Computed values

H_i in amorphous InGaZnO4, total charge +1, hydroxyl O with neighbours Zn (2.00 Å) and In (2.17 Å), 2.23 Å between H and the next O by r2SCAN meta-GGA (remark: a learned potential made the glass; this method's wavenumbers just missed their lab check) -> harmonic O–H bond-stretching wavenumber 3659 1/cm, r(O–H) 0.970 Å, Bader atomic charge of H 0.59 e